First-principles data

r2SCAN run on Sc2Rh3Zn [No. 164] finished: wavelength (dip in reflectance) = 400 nm, reflectance (dip in reflectance) = 37 %
r2SCAN run on MgCu4Al [F-43m] finished: wavelength (dip in reflectance) = 750 nm, reflectance (dip in reflectance) = 55 %
r2SCAN run on NaTl-type NaIn finished: wavelength (dip in reflectance) = 460 nm, reflectance (dip in reflectance) = 67 %
r2SCAN run on VIrGe [No. 187] finished: wavelength (dip in reflectance) = 550 nm, reflectance (dip in reflectance) = 49 %
r2SCAN run on CaZrAs [No. 129] finished: wavelength (dip in reflectance) = 550 nm, reflectance (dip in reflectance) = 30 %
r2SCAN run on La8IrPt2C [P2/m] finished: wavelength (dip in reflectance) = 410 nm, reflectance (dip in reflectance) = 35 %